Simulation summary

HfPtNiCu (space group Pmmm, No. 47) | SevenNet-0 (machine-learned potential) | lowest optical phonon at the zone centre (negative if imaginary): 74.98 cm⁻¹